Computed values

HSE gives In2SiSeS2 [P-1] a calculated band-gap energy of 1.7 eV.